MgAg2Cd in Fm-3m, no. 225; r2SCAN; shear modulus: 25 GPa; elastic modulus (E): 69 GPa
Li2CuZn2 in R-3m, no. 166; r2SCAN; shear modulus: 31 GPa; elastic modulus (E): 80 GPa
Ti5NbO12 in C2/m, no. 12; r2SCAN; shear modulus: 112 GPa; elastic modulus (E): 288 GPa
PbZrO4 in P2/c, no. 13; r²SCAN+rVV10; shear modulus: 59 GPa; elastic modulus (E): 156 GPa
SrY2Si3O10 in P-1; r²SCAN+rVV10; shear modulus: 50 GPa; elastic modulus (E): 126 GPa
tetragonal dimolybdenum boride; r2SCAN; shear modulus: 157 GPa; elastic modulus (E): 402 GPa
CuHf3N2 in P63/mmc; r2SCAN; shear modulus: 89 GPa; elastic modulus (E): 232 GPa
CoNi7 in Fm-3m, no. 225; r2SCAN; shear modulus: 109 GPa; elastic modulus (E): 280 GPa
Ag5Cd3 in Cmmm, no. 65; r²SCAN+rVV10; shear modulus: 27 GPa; elastic modulus (E): 75 GPa
β-thallium tellurite; r²SCAN+rVV10; shear modulus: 13 GPa; elastic modulus (E): 34 GPa
Li2TiSiO5 in P4/nmm; r2SCAN; shear modulus: 69 GPa; elastic modulus (E): 171 GPa
La8Zn7C8Bi in Cm, no. 8; r2SCAN; shear modulus: 25 GPa; elastic modulus (E): 67 GPa